When Rh(C2H5)(CO)2 adsorbed on Rh(111) is calculated with rev-vdW-DF2, the net Bader charge on the adsorbate is -0.27 e, the work function change on adsorption (one adsorbate per 1.01 nm²) is -0.70 eV and the highest harmonic wavenumber of the adsorbate is 3082 cm-1. When SiHF adspecies on the Si termination of TaSi₂(101̄2) is calculated with rev-vdW-DF2 (remark: the surface itself rearranges), the net Bader charge on the adsorbate is -0.38 e, the work function change on adsorption (one adsorbate per 1.53 nm²) is 0.08 eV and the highest harmonic wavenumber of the adsorbate is 1463 cm-1.